We ran r2SCAN+rVV10 on La4SiSbSe2 in #10 and found that its imaginary part of the dielectric constant due to interband transitions at 0.5 eV is 1.3, its imaginary part of the dielectric constant due to interband transitions at 0.75 eV is 0.92, its imaginary part of the dielectric constant due to interband transitions at 1 eV is 3.4, its imaginary part of the dielectric constant due to interband transitions at 1.25 eV is 7.0, its imaginary part of the dielectric constant due to interband transitions at 1.5 eV is 8.3 and its imaginary part of the dielectric constant due to interband transitions at 2 eV is 6.3.
We ran r2SCAN on Y2RhGe in P21/m and found that its imaginary part of the dielectric constant due to interband transitions at 3 eV is 12 and its imaginary part of the dielectric constant due to interband transitions at 5 eV is 8.3.
We ran r2SCAN on ScMgZn in #194 and found that its imaginary part of the dielectric constant due to interband transitions at 3 eV is 9.9 and its imaginary part of the dielectric constant due to interband transitions at 5 eV is 8.5.
We ran r2SCAN on SrIr3Ga4 in #123 and found that its imaginary part of the dielectric constant due to interband transitions at 3 eV is 12 and its imaginary part of the dielectric constant due to interband transitions at 5 eV is 5.9.
When Fe2Rh3Zn in #123 is calculated with r2SCAN, the imaginary part of the dielectric constant due to interband transitions at 3 eV is 20 and the imaginary part of the dielectric constant due to interband transitions at 5 eV is 6.1.
When YPtGa4 in #63 is calculated with r2SCAN, the imaginary part of the dielectric constant due to interband transitions at 0.5 eV is 58, the imaginary part of the dielectric constant due to interband transitions at 0.75 eV is 48, the imaginary part of the dielectric constant due to interband transitions at 1 eV is 40, the imaginary part of the dielectric constant due to interband transitions at 1.25 eV is 31, the imaginary part of the dielectric constant due to interband transitions at 1.5 eV is 32 and the imaginary part of the dielectric constant due to interband transitions at 2 eV is 27.
We ran r2SCAN on PdCu3Ga3 in #176 and found that its imaginary part of the dielectric constant due to interband transitions at 3 eV is 15 and its imaginary part of the dielectric constant due to interband transitions at 5 eV is 7.7.
When LaPd4Zn6 in P-6m2 is calculated with r2SCAN, the imaginary part of the dielectric constant due to interband transitions at 0.5 eV is 146, the imaginary part of the dielectric constant due to interband transitions at 0.75 eV is 100, the imaginary part of the dielectric constant due to interband transitions at 1 eV is 63, the imaginary part of the dielectric constant due to interband transitions at 1.25 eV is 36, the imaginary part of the dielectric constant due to interband transitions at 1.5 eV is 20 and the imaginary part of the dielectric constant due to interband transitions at 2 eV is 8.8.
When La2Pd6Ga in P-3m1 is calculated with r2SCAN, the imaginary part of the dielectric constant due to interband transitions at 3 eV is 14 and the imaginary part of the dielectric constant due to interband transitions at 5 eV is 8.9.
We ran r2SCAN on HfTiMnIr in #216 and found that its imaginary part of the dielectric constant due to interband transitions at 3 eV is 25 and its imaginary part of the dielectric constant due to interband transitions at 5 eV is 15.
We ran r2SCAN on BaPd3Ag9 in C2/m and found that its imaginary part of the dielectric constant due to interband transitions at 3 eV is 7.6 and its imaginary part of the dielectric constant due to interband transitions at 5 eV is 3.9.
We ran r2SCAN+rVV10 on La2SnAs in #63 and found that its imaginary part of the dielectric constant due to interband transitions at 0.5 eV is 17, its imaginary part of the dielectric constant due to interband transitions at 0.75 eV is 14, its imaginary part of the dielectric constant due to interband transitions at 1 eV is 14, its imaginary part of the dielectric constant due to interband transitions at 1.25 eV is 15, its imaginary part of the dielectric constant due to interband transitions at 1.5 eV is 8.2 and its imaginary part of the dielectric constant due to interband transitions at 2 eV is 11.